Mo in Im-3m, Al-S pair (Al on Mo's site and S on Mo's site), 108-site supercell, 3.07 Å apart, on lattice sites 3.15 Å apart, sharing 4 host neighbours | r2SCAN | minimum S-Mo distance 2.49 Å | off-center displacement of S 0.24 Å